r2SCAN gives hexagonal MgZn6Ga6 in P6/mmm, no. 191 a hyperbolic spectral bandwidth Δ(ħω) of 0.00 eV and a mean imaginary part of the interband dielectric function from 800 to 2500 nm of 117. r2SCAN gives trigonal LaScPt2Ga2 in P-3m1, no. 164 a hyperbolic spectral bandwidth Δ(ħω) of 0.00 eV and a mean imaginary part of the interband dielectric function from 800 to 2500 nm of 31.